Calculated properties

B₂CRh₂Y in I4/mmm, tetragonal, (101) surface plane, a half layer of Y termination above Rh by r2SCAN => direction-averaged surface stress (tensile positive) 1.8 N/m
SmOF in R-3m, interstitial F, in the growth that favours it most by r2SCAN with HSE06 band edges => charge-state +1 formation energy (EF at the VB maximum) 0.46 eV, charge-state -1 formation energy (EF at the VB maximum) 3.26 eV
BeTe in F-43m, Be vacancy by HSE06 (remark: further charges may be stable) => transition level ε(2−/−) measured from the VBM 1.04 eV, transition level ε(2−/−) measured down from the CBM 1.66 eV
KS₅Ta in P2₁/c, monoclinic, As at the S position (As_{S}), Wyckoff 4e, x = 0.45, y = 0.08, z = 0.05 by HSE06 => transition level ε(0/+) measured from the VBM 0.67 eV, transition level ε(0/+) measured down from the CBM 1.76 eV, transition level ε(−/0) measured from the VBM 1.24 eV, transition level ε(−/0) measured down from the CBM 1.18 eV